DFT results

When the reaction of the OH⁻ anion with TaO(OH)2–OTaO(OH)2 (model compound for Ta2O5) that cleaves the Ta–O linkage in water (3 further explicit waters, etchant at 1 mol/L, hydrolysis) is calculated with PBE0-D3(BJ)/SMD//B3LYP-D4 (remark: this method missed its lab check; the change with temperature is unreliable; the metal has fewer neighbors than in many solids, so may react far more easily than its film; the metal may hold too few waters; ωB97M-V's barriers on metals are below measured ones; forms with a further bridge, which can be much lower, were left out), the base-10 logarithm of the per-bond Eyring rate in s⁻¹ at 80 °C and an etchant concentration of 1 mol L⁻¹ is 3.3.